Simulation summary

CCSD(T)//ωB97X-D3(BJ) run on gaseous GeFBr3, name: tribromofluorogermane (remark: not checked against measurements) finished: adiabatic ionization energy = 10.73 eV, vertical electron affinity = 0.91 eV, adiabatic electron affinity = 2.08 eV, anion vertical detachment energy = 3.34 eV
ωB97M-V//r²SCAN+rVV10 run on Cl2 adsorbate on chlorinated P2_1/c HfO2(-111), 2.3 terminal and 6.9 bridging Cl nm⁻², coverage 0.76 per nm², intact (remark: not checked against measurements) finished: adsorption energy (negative if bound) = -0.28 eV
DFT (r2SCAN) run on Al2O3 (space group R-3c), cleavage on the (10-10) plane, corundum-type structure, cut between atomic planes 1.15 Å apart, with O outermost on both sides finished: rigid separation energy (at a rigid opening of 1.05 Å) = 4.717 J/m², rigid separation energy (at a rigid opening of 1.4 Å) = 5.862 J/m², rigid separation energy (at a rigid opening of 1.9 Å) = 6.820 J/m², rigid separation energy (at a rigid opening of 2.6 Å) = 7.417 J/m², rigid separation energy (at a rigid opening of 3.6 Å) = 7.683 J/m², rigid separation energy (rigidly separated, far apart) = 7.762 J/m²
rev-vdW-DF2//r²SCAN+rVV10 run on bilayer-stepped 4H-SiC(0001), otherwise H-saturated, reaction SiH3* + H* → SiH2* + H2(g) (elimination from an adsorbed fragment; the group's H leaves with the other site's H, and its Si atom bonds to that site) at two neighbouring atoms of a step's edge (C-SiH3 and C-H), 2.62 nm² cell (remark: not checked against measurements) finished: reaction energy (to the separated products) = 2.26 eV, reaction energy (to the adsorbed products, before desorption) = 2.20 eV, desorption energy of the gaseous product = 0.06 eV